Relaxed structures from a DFT study of interstitial H in amorphous In-Si oxide (In:Si = 14:1)

They can include metastable forms and reference structures, such as a clean host or a free molecule. Learned potentials proposed many of the starting structures, and made any amorphous part.

A periodic cell (HIn56O92Si4, charge -1), relaxed in r2SCAN:
153
Lattice="12.5791 0 0 0 12.5791 0 0 0 12.5791" pbc="T T T"
O 2.936 4.851 0.031
Si 3.017 6.49 0.05
In 2.384 10.468 0.032
O 8.09 6.478 0.067
O 6.306 8.738 0.08
O 0.399 9.845 0.187
In 8.516 4.395 0.479
O 12.052 4.672 0.658
In 7.562 0.584 0.835
O 5.386 0.139 0.93
In 0.341 0.698 0.961
In 3.619 1.415 1.029
O 11.112 1.918 1.195
O 1.614 2.39 1.194
O 7.619 2.672 1.236
O 7.407 10.774 1.164
O 11.151 7.789 1.315
H 6.193 5.633 1.396
O 3.708 6.941 1.418
O 4.565 3.295 1.509
In 0.193 6.426 1.532
In 5.293 10.591 1.594
O 10.644 10.957 1.59
In 6.636 7.295 1.664
O 9.626 5.266 1.933
O 3.196 10.179 1.926
In 12.225 9.564 2.219
O 8.305 8.211 2.529
In 11.15 3.946 2.583
In 6.405 3.533 2.704
O 1.496 5.19 2.705
O 1.072 8.029 2.738
In 3.41 4.706 2.795
O 5.386 8.675 2.771
In 8.95 10.284 2.81
O 8.405 12.567 2.764
O 2.963 0.796 2.886
In 10.356 0.806 2.882
O 0.035 0.51 2.969
In 3.2 8.232 3.018
In 9.919 7.101 3.209
O 5.22 5.167 3.447
O 11.636 5.98 3.42
O 9.707 2.646 3.493
O 0.918 10.822 3.506
In 1.446 2.107 3.633
O 5.285 11.401 3.616
In 3.087 11.512 3.612
O 10.695 9.259 3.708
O 6.098 1.923 3.974
O 7.683 4.675 3.98
O 12.393 3.234 4.167
In 6.904 0.018 4.405
In 0.842 6.441 4.391
Si 0.132 11.96 4.436
O 3.011 3.272 4.516
O 2.929 6.806 4.646
O 7.734 10.463 4.588
O 11.073 12.284 4.574
In 5.759 9.509 4.679
O 3.4 9.716 4.675
O 1.312 0.394 5.1
In 6.313 5.716 5.13
In 8.693 3.292 5.176
O 9.675 7.547 5.411
In 4.98 2.426 5.667
O 5.588 7.625 5.669
O 0.322 8.092 5.672
O 9.91 4.959 5.776
In 11.069 9.215 5.78
O 0.062 10.885 5.842
In 1.752 9.71 5.901
O 8.374 0.243 6.001
In 11.678 3.776 6.171
O 0.482 5.372 6.169
O 5.62 0.438 6.291
O 4.798 4.585 6.28
O 10.16 2.374 6.406
In 2.386 3.989 6.411
Si 9.307 6.326 6.432
In 10.487 0.391 6.476
O 7.036 3.088 6.484
In 3.79 6.937 6.572
O 7.704 6.161 6.695
O 6.028 10.038 6.691
In 8.08 10.715 6.798
O 10.164 10.863 6.893
O 0.8 2.716 7.028
In 1.628 0.67 7.187
O 3.446 2.198 7.172
O 2.756 11.363 7.25
O 2.399 8.442 7.442
In 7.357 1.297 7.569
O 2.498 5.649 7.649
In 0.56 7.064 7.575
O 10.106 6.54 7.846
In 5.042 11.562 7.776
O 12.123 0.296 7.894
In 6.34 8.231 7.958
O 11.675 8.836 7.973
O 8.316 8.939 7.96
In 5.92 4.514 8.091
O 5.087 6.553 8.242
O 11.431 4.099 8.425
O 7.17 11.883 8.406
In 11.655 10.918 8.487
O 6.017 2.433 8.87
In 2.63 9.979 8.915
O 4.7 9.661 8.982
In 0.398 3.001 9.127
In 9.928 8.35 9.132
O 1.867 1.385 9.232
O 8.806 1.47 9.204
O 7.738 4.692 9.224
In 3.937 2.076 9.314
In 9.838 4.904 9.277
O 4.293 12.535 9.476
O 1.069 7.016 9.574
In 2.861 5.755 9.687
O 0.838 10.858 9.667
O 4.351 4.221 9.796
O 10.094 10.909 9.919
O 6.588 7.949 10.08
In 8.364 12.168 10.149
O 1.565 4.223 10.314
In 7.541 2.769 10.363
O 9.447 6.634 10.404
In 0.972 0.173 10.602
In 7.275 6.193 10.726
In 4.872 8.829 10.927
O 2.59 9.205 10.896
O 12.456 2.23 11.049
O 11.167 8.646 10.973
In 0.627 8.391 11.075
O 6.965 10.834 11.131
O 6.949 1.006 11.34
O 9.425 3.504 11.291
O 3.926 6.842 11.303
In 5.22 12.42 11.317
O 4.074 1.895 11.537
O 6.681 4.336 11.674
In 10.531 1.718 11.754
O 11.928 12.433 11.861
In 4.698 3.857 11.956
In 10.709 10.72 12.024
O 9.266 0.07 12.116
O 4.453 10.596 12.111
O 8.951 9.368 12.165
In 1.014 3.755 12.262
In 9.892 7.472 12.327
Si 7.444 9.884 12.346
O 2.09 12.543 12.449
O 1.472 6.991 12.474

A periodic cell (HIn56O92Si4, charge -1), relaxed in HSE06:
153
Lattice="12.5791 0 0 0 12.5791 0 0 0 12.5791" pbc="T T T"
Si 3.018 6.528 0.011
O 6.348 8.708 0.008
In 2.386 10.447 0.032
O 2.971 4.885 0.056
O 8.123 6.466 0.051
O 0.397 9.831 0.177
In 8.493 4.406 0.521
O 12.07 4.672 0.713
In 7.542 0.605 0.837
O 5.373 0.121 0.92
In 0.353 0.727 0.995
In 3.601 1.384 1.016
O 11.112 1.935 1.225
O 1.627 2.405 1.165
O 7.39 10.752 1.161
O 7.585 2.688 1.263
O 3.729 7.117 1.3
O 11.155 7.769 1.28
O 4.557 3.241 1.501
H 6.221 5.686 1.486
In 0.213 6.439 1.54
In 5.29 10.59 1.593
O 10.631 10.927 1.576
In 6.653 7.349 1.653
O 3.205 10.187 1.918
O 9.594 5.253 1.994
In 12.226 9.566 2.201
O 8.334 8.226 2.509
In 11.143 3.968 2.615
In 6.372 3.484 2.749
O 1.565 5.285 2.709
O 1.074 8.051 2.727
In 3.385 4.559 2.778
O 5.402 8.705 2.77
In 8.955 10.284 2.803
O 8.395 12.572 2.75
O 2.914 0.786 2.869
In 10.333 0.83 2.885
O 0.011 0.552 2.984
In 3.202 8.225 3.007
In 9.951 7.122 3.177
O 5.163 5.108 3.441
O 11.663 6.005 3.414
O 0.91 10.87 3.436
O 9.708 2.656 3.512
O 5.288 11.399 3.62
In 3.088 11.507 3.581
In 1.417 2.078 3.703
O 10.704 9.263 3.689
O 6.054 1.868 4.002
O 7.611 4.605 4.049
O 12.408 3.283 4.176
In 0.859 6.46 4.404
Si 0.119 11.962 4.405
In 6.917 12.574 4.417
O 2.966 3.252 4.529
O 11.053 12.264 4.536
O 7.738 10.467 4.587
O 2.918 6.891 4.689
In 5.761 9.52 4.684
O 3.388 9.742 4.667
O 1.266 0.402 5.117
In 6.242 5.668 5.136
In 8.705 3.275 5.206
O 9.743 7.545 5.391
O 5.579 7.6 5.606
In 5.015 2.353 5.731
O 0.342 8.117 5.673
O 9.896 4.95 5.787
In 11.098 9.235 5.754
O 0.062 10.869 5.772
In 1.767 9.74 5.914
O 8.38 0.231 6.014
In 11.699 3.792 6.186
O 0.483 5.403 6.189
O 5.643 0.371 6.34
O 4.813 4.472 6.284
In 10.499 0.38 6.433
O 10.209 2.362 6.372
In 2.436 3.989 6.432
Si 9.337 6.344 6.405
O 7.066 3.029 6.511
In 3.779 7.037 6.594
O 7.72 6.268 6.655
O 6.088 9.943 6.724
In 8.103 10.707 6.811
O 10.181 10.863 6.878
O 0.828 2.755 7.06
In 1.612 0.672 7.201
O 3.442 2.161 7.181
O 2.716 11.372 7.251
O 2.387 8.478 7.465
In 7.366 1.268 7.602
O 2.546 5.668 7.637
In 0.573 7.097 7.556
O 12.117 0.284 7.837
O 10.125 6.519 7.828
In 6.554 8.028 7.81
In 5.097 11.488 7.823
O 8.415 8.933 7.96
O 11.701 8.866 7.966
In 5.857 4.467 8.133
O 5.159 6.511 8.124
O 11.386 4.047 8.444
O 7.215 11.858 8.422
In 11.636 10.943 8.501
O 6.004 2.43 8.893
In 2.591 10.035 8.936
O 4.624 9.726 9.009
In 0.378 2.997 9.144
In 9.999 8.292 9.106
O 8.769 1.492 9.229
O 7.716 4.7 9.224
O 1.844 1.383 9.253
In 3.928 2.039 9.321
In 9.807 4.894 9.253
O 4.333 12.539 9.476
O 1.022 7.001 9.553
In 2.786 5.731 9.688
O 0.818 10.929 9.665
O 4.289 4.202 9.783
O 6.56 7.893 9.981
O 10.139 11.02 9.964
In 8.378 12.199 10.177
O 1.512 4.23 10.344
In 7.522 2.778 10.39
O 9.463 6.62 10.386
In 0.958 0.195 10.648
In 7.286 6.199 10.735
O 11.167 8.651 10.937
In 4.887 8.818 10.866
O 2.539 9.217 10.893
O 12.429 2.24 11.058
In 0.617 8.369 11.077
O 6.981 10.855 11.13
O 3.873 6.851 11.219
O 9.382 3.497 11.345
In 5.227 12.389 11.319
O 6.927 1.015 11.359
O 4.06 1.889 11.537
O 6.641 4.356 11.674
In 10.527 1.748 11.805
In 4.674 3.841 11.948
O 11.939 12.462 11.926
In 10.718 10.754 12.032
O 9.254 0.12 12.143
O 8.963 9.394 12.144
O 4.464 10.557 12.103
In 1.002 3.773 12.282
In 9.891 7.503 12.296
Si 7.453 9.892 12.333
O 1.447 6.949 12.439
O 2.085 12.523 12.471

A periodic cell (HIn56O92Si4, charge -1), relaxed in r2SCAN:
153
Lattice="12.5791 0 0 0 12.5791 0 0 0 12.5791" pbc="T T T"
O 8.171 6.477 0.032
In 2.431 10.475 0.004
Si 3.031 6.443 0.09
O 6.32 8.749 0.076
O 0.467 9.842 0.196
In 8.193 4.376 0.54
O 11.968 4.704 0.67
In 7.578 0.526 0.807
O 5.388 0.128 0.906
In 0.312 0.647 0.955
In 3.575 1.387 0.996
O 7.429 10.798 1.115
O 11.114 1.91 1.216
O 1.547 2.362 1.189
O 11.171 7.764 1.3
O 6.299 5.307 1.408
O 4.475 3.242 1.508
In 0.234 6.422 1.533
O 3.699 6.755 1.524
O 10.673 10.912 1.536
In 6.739 7.282 1.626
In 5.315 10.56 1.56
O 3.22 10.134 1.904
O 9.406 5.248 2.153
In 12.276 9.58 2.193
In 11.151 3.942 2.549
O 8.372 8.255 2.497
In 6.4 3.509 2.599
O 1.49 5.128 2.699
O 5.415 8.611 2.732
O 8.453 12.57 2.738
O 1.089 8.015 2.75
In 8.985 10.326 2.778
O 2.94 0.766 2.866
In 3.445 4.732 2.85
H 8.742 5.022 2.922
O 0.019 0.462 2.964
In 10.376 0.866 2.955
In 3.22 8.207 3.017
In 10.024 7.252 3.242
O 9.573 2.707 3.36
O 11.634 5.965 3.387
O 0.94 10.806 3.547
In 1.417 2.095 3.612
O 5.301 11.353 3.577
In 3.112 11.485 3.585
O 10.753 9.312 3.706
O 6.191 1.894 3.894
O 5.132 4.544 3.91
O 7.732 4.761 3.92
O 12.299 3.155 4.133
In 6.893 0 4.382
In 0.857 6.411 4.383
Si 0.134 11.959 4.457
O 2.902 3.233 4.575
O 2.969 6.721 4.604
In 5.79 9.46 4.642
O 7.751 10.461 4.555
O 11.075 12.298 4.61
O 3.419 9.683 4.653
O 1.291 0.411 5.105
In 8.668 3.305 5.14
In 6.334 5.654 5.197
O 9.725 7.587 5.399
In 4.94 2.56 5.5
O 5.572 7.574 5.612
O 9.911 4.976 5.74
O 0.341 8.082 5.65
In 11.103 9.246 5.793
In 1.767 9.709 5.875
O 0.072 10.888 5.87
O 8.358 0.256 5.976
O 5.583 0.495 6.216
In 11.671 3.778 6.151
O 0.476 5.364 6.155
O 10.153 2.373 6.292
O 6.973 3.162 6.38
O 4.7 4.653 6.439
Si 9.339 6.354 6.404
In 10.461 0.405 6.517
In 2.38 3.992 6.481
In 3.8 6.892 6.58
O 6.015 10.041 6.642
O 7.742 6.217 6.667
In 8.072 10.732 6.767
O 10.159 10.877 6.893
O 0.776 2.724 7.04
In 1.658 0.707 7.173
O 3.451 2.19 7.16
O 2.765 11.373 7.221
O 2.411 8.446 7.42
In 7.269 1.336 7.48
In 0.569 7.076 7.57
O 2.44 5.689 7.696
In 5.021 11.595 7.709
O 10.158 6.579 7.805
O 12.121 0.329 7.908
O 8.307 8.967 7.934
In 6.328 8.288 7.978
O 11.698 8.862 7.958
In 5.818 4.56 8.204
O 5.083 6.629 8.285
O 11.362 4.039 8.386
O 7.129 11.907 8.351
In 11.689 10.94 8.466
O 6.007 2.469 8.845
In 2.652 9.985 8.887
O 4.724 9.681 8.963
O 8.779 1.46 9.087
In 0.334 2.975 9.129
In 9.932 8.423 9.105
O 1.853 1.404 9.239
O 7.748 4.737 9.16
In 9.841 4.966 9.231
In 3.929 2.08 9.303
O 4.3 12.543 9.446
O 1.036 7.05 9.59
O 0.861 10.858 9.658
O 4.261 4.228 9.809
In 2.77 5.751 9.752
O 10.076 10.881 9.852
O 6.623 7.986 10.098
In 8.361 12.177 10.071
In 7.587 2.775 10.28
O 1.411 4.268 10.325
O 9.468 6.7 10.348
In 0.971 0.173 10.594
In 7.311 6.211 10.696
In 4.871 8.817 10.905
O 2.623 9.204 10.864
O 11.198 8.701 10.97
O 12.41 2.219 11.061
In 0.655 8.424 11.088
O 6.974 10.857 11.094
O 6.971 1.048 11.341
O 9.364 3.518 11.338
In 5.234 12.445 11.287
O 3.948 6.841 11.366
O 4.088 1.897 11.521
O 6.643 4.3 11.506
In 10.488 1.762 11.792
O 11.933 12.412 11.843
O 9.278 0.049 12.047
In 4.7 3.873 12.006
In 10.681 10.738 11.975
O 8.948 9.368 12.111
O 4.483 10.599 12.082
In 0.943 3.735 12.276
In 9.938 7.503 12.273
Si 7.449 9.893 12.298
O 2.094 12.54 12.442
O 2.877 4.821 12.542
O 1.516 7.03 12.514

A periodic cell (HIn56O92Si4, charge -1), relaxed in HSE06:
153
Lattice="12.5791 0 0 0 12.5791 0 0 0 12.5791" pbc="T T T"
Si 2.998 6.473 0.039
O 8.23 6.459 0.006
O 6.351 8.656 0.023
In 2.427 10.457 0.028
O 0.464 9.817 0.193
In 8.218 4.361 0.513
O 11.993 4.684 0.71
O 5.388 0.148 0.906
In 7.527 0.896 0.851
In 0.349 0.688 0.982
In 3.586 1.395 1.001
O 11.131 1.919 1.228
O 1.581 2.385 1.155
O 7.393 10.686 1.183
O 11.145 7.756 1.271
O 6.444 5.247 1.367
O 3.692 6.878 1.422
O 4.458 3.265 1.531
In 0.214 6.441 1.524
In 6.704 7.256 1.635
In 5.322 10.593 1.594
O 10.636 10.94 1.563
O 3.236 10.145 1.912
O 9.395 5.132 2.165
In 12.248 9.585 2.173
O 8.34 8.194 2.527
In 11.191 3.907 2.583
In 6.288 3.602 2.707
O 1.485 5.21 2.706
O 1.066 8.033 2.731
O 5.413 8.618 2.744
O 8.387 12.577 2.73
O 2.916 0.764 2.849
In 3.379 4.691 2.831
In 8.925 10.304 2.766
In 10.337 0.793 2.878
H 8.752 4.915 2.915
O 0.023 0.531 2.978
In 3.211 8.207 3.007
In 10.022 7.251 3.215
O 9.674 2.647 3.428
O 11.616 5.974 3.366
O 0.926 10.856 3.443
O 5.291 11.375 3.605
In 3.099 11.488 3.567
In 1.448 2.079 3.677
O 5.113 5.053 3.686
O 10.726 9.302 3.675
O 6.069 1.922 3.929
O 7.686 4.648 3.991
O 12.404 3.239 4.166
In 6.897 0.021 4.376
In 0.822 6.44 4.388
Si 0.137 11.967 4.402
O 11.071 12.262 4.545
O 2.966 3.258 4.553
O 3.394 9.716 4.647
O 7.735 10.456 4.561
O 2.894 6.839 4.658
In 5.782 9.478 4.652
O 1.289 0.401 5.11
In 8.721 3.251 5.167
In 6.326 5.674 5.22
O 9.776 7.567 5.38
O 5.577 7.608 5.647
In 5.007 2.423 5.677
O 9.936 4.946 5.727
O 0.334 8.108 5.655
In 11.114 9.269 5.755
O 0.085 10.875 5.779
In 1.774 9.72 5.889
O 8.375 0.225 5.974
In 11.707 3.776 6.172
O 0.472 5.399 6.176
O 5.624 0.425 6.272
O 10.222 2.343 6.313
In 10.495 0.368 6.443
O 7.07 3.029 6.406
O 4.811 4.517 6.367
Si 9.373 6.335 6.363
In 2.428 3.975 6.46
O 7.78 6.225 6.626
In 3.778 6.969 6.566
O 6.038 10.029 6.669
In 8.083 10.722 6.774
O 10.169 10.864 6.882
O 0.819 2.742 7.063
In 1.634 0.679 7.194
O 3.443 2.151 7.181
O 2.76 11.372 7.251
O 2.397 8.466 7.433
In 7.34 1.285 7.532
In 0.567 7.096 7.548
O 2.51 5.664 7.654
O 12.129 0.281 7.842
O 10.184 6.542 7.77
In 5.057 11.554 7.77
In 6.359 8.245 7.942
O 11.693 8.883 7.945
O 8.328 8.956 7.946
In 5.779 4.54 8.225
O 5.112 6.584 8.183
O 11.357 4.008 8.407
O 7.172 11.881 8.387
In 11.644 10.946 8.509
O 5.986 2.462 8.827
In 2.637 10 8.905
In 9.961 8.342 9.046
O 4.699 9.664 8.973
O 8.768 1.479 9.139
In 0.343 2.97 9.141
O 7.733 4.733 9.154
In 9.813 4.941 9.178
O 1.84 1.383 9.262
In 3.932 2.04 9.333
O 4.329 12.524 9.486
O 1.034 7.058 9.55
O 0.845 10.889 9.648
In 2.736 5.734 9.72
O 4.225 4.209 9.792
O 10.096 11.016 9.92
O 6.57 7.914 10.045
In 8.34 12.211 10.145
In 7.552 2.78 10.28
O 1.388 4.278 10.332
O 9.481 6.668 10.307
In 0.965 0.163 10.632
In 7.339 6.205 10.703
O 11.183 8.702 10.905
In 4.876 8.802 10.902
O 2.592 9.229 10.872
O 12.396 2.224 11.058
In 0.634 8.428 11.068
O 6.975 10.841 11.141
O 6.933 1.045 11.302
O 3.88 6.847 11.285
In 5.254 12.392 11.327
O 9.328 3.502 11.369
O 4.082 1.914 11.54
O 6.613 4.305 11.484
In 10.493 1.783 11.819
O 11.951 12.431 11.908
In 4.682 3.877 11.999
In 10.618 10.827 12.012
O 9.241 0.133 12.11
O 8.959 9.393 12.132
O 4.492 10.554 12.116
In 9.944 7.535 12.219
In 0.941 3.748 12.275
Si 7.44 9.864 12.34
O 1.459 6.992 12.461
O 2.1 12.521 12.455
O 2.888 4.842 12.551

A periodic cell (In56O92Si4), relaxed in r2SCAN:
152
Lattice="12.5791 0 0 0 12.5791 0 0 0 12.5791" pbc="T T T"
In 2.386 10.432 0.016
O 2.963 4.81 0.074
Si 3.063 6.454 0.06
O 6.228 8.715 0.088
O 0.418 9.806 0.192
In 8.323 4.588 0.473
O 12.07 4.66 0.643
In 7.597 0.209 0.769
O 5.392 0.043 0.956
In 0.333 0.632 1.012
In 3.609 1.346 1.065
O 1.593 2.35 1.229
O 7.431 10.65 1.173
O 11.116 1.873 1.261
O 11.164 7.763 1.306
O 6.51 5.12 1.378
O 3.818 6.924 1.392
In 0.201 6.405 1.537
O 10.621 10.836 1.548
O 4.551 3.198 1.595
In 5.274 10.473 1.562
In 6.597 7.197 1.67
O 9.625 5.34 1.821
O 3.192 10.1 1.92
In 12.242 9.537 2.221
In 11.085 3.957 2.482
O 8.292 8.158 2.491
O 8.402 0.042 2.709
O 1.48 5.195 2.749
O 1.083 8 2.743
In 3.362 4.612 2.788
O 5.404 8.595 2.804
In 8.981 10.209 2.813
O 2.928 0.753 2.92
In 6.272 3.771 2.894
O 0.005 0.444 2.999
In 10.339 0.933 3.022
In 3.22 8.151 3.049
In 9.915 7.092 3.191
O 9.413 2.765 3.275
O 11.603 5.933 3.425
O 5.041 5.334 3.615
O 0.917 10.783 3.58
O 5.299 11.372 3.572
In 3.092 11.458 3.588
In 1.389 2.08 3.654
O 10.72 9.244 3.712
O 6.173 2.011 3.973
O 12.226 3.119 4.082
O 7.627 4.849 4.118
In 6.891 0.025 4.364
In 0.802 6.455 4.41
O 2.962 3.238 4.526
O 7.747 10.476 4.547
Si 0.102 11.951 4.467
O 11.027 12.267 4.592
In 5.754 9.521 4.678
O 3.41 9.704 4.686
O 2.852 6.886 4.755
O 1.234 0.426 5.134
In 8.631 3.346 5.153
In 6.223 5.784 5.293
O 9.637 7.581 5.352
In 4.965 2.403 5.687
O 0.263 8.096 5.679
O 5.521 7.689 5.77
In 11.038 9.23 5.793
O 9.849 4.973 5.87
In 1.719 9.693 5.862
O 0.035 10.898 5.893
O 8.348 0.246 5.985
In 11.668 3.776 6.122
O 5.608 0.429 6.244
O 10.167 2.351 6.174
O 0.454 5.365 6.173
O 4.757 4.515 6.34
In 2.404 4.001 6.439
Si 9.291 6.407 6.414
In 10.46 0.396 6.504
O 7.025 3.089 6.516
In 3.719 7.02 6.671
O 6.045 10.074 6.67
O 7.702 6.308 6.778
In 8.07 10.731 6.773
O 10.147 10.879 6.904
O 0.792 2.741 7.025
In 1.63 0.694 7.194
O 3.432 2.17 7.194
O 2.751 11.386 7.234
O 2.307 8.475 7.476
In 7.331 1.284 7.566
In 0.488 7.083 7.592
O 2.465 5.663 7.677
O 10.189 6.681 7.769
In 5.013 11.556 7.761
O 12.09 0.358 7.91
In 6.377 8.207 7.912
O 11.692 8.88 7.995
O 8.327 8.98 7.961
In 5.847 4.449 8.174
O 5.113 6.515 8.256
O 11.33 3.983 8.379
In 11.71 10.951 8.444
O 7.143 11.882 8.409
O 6.017 2.379 8.919
O 4.663 9.648 8.932
In 2.603 10.025 8.911
In 0.334 2.966 9.126
In 9.828 5.051 9.053
O 8.817 1.401 9.2
O 7.784 4.655 9.171
In 9.931 8.478 9.18
O 1.843 1.389 9.253
In 3.908 2.06 9.353
O 4.297 12.529 9.488
O 0.988 6.938 9.595
In 2.794 5.699 9.719
O 0.844 10.913 9.679
O 4.295 4.173 9.815
O 10.118 10.807 9.869
O 6.588 8.002 10.052
In 8.402 12.075 10.095
O 1.508 4.174 10.333
In 7.599 2.723 10.358
O 9.453 6.636 10.354
In 0.961 0.194 10.647
In 7.265 6.207 10.605
In 4.825 8.802 10.874
O 2.57 9.168 10.864
O 11.187 8.616 11.012
O 12.401 2.198 11.06
In 0.639 8.323 11.098
O 6.959 10.863 11.181
O 3.922 6.793 11.278
In 5.219 12.432 11.33
O 6.952 1.065 11.514
O 6.663 4.297 11.501
O 4.077 1.876 11.593
O 9.229 3.283 11.658
In 10.518 1.638 11.84
O 11.928 12.391 11.907
In 4.743 3.835 12.036
In 10.739 10.64 12.008
O 9.288 12.502 12.049
O 8.92 9.31 12.054
O 4.432 10.578 12.069
In 1.014 3.694 12.278
In 9.89 7.438 12.326
Si 7.422 9.793 12.312
O 7.993 6.626 12.531
O 1.52 6.964 12.511
O 2.088 12.516 12.488
